Simulation summary

r²SCAN gives PbBiO2At [I4mm] a ΔHf of -1.13 eV/atom.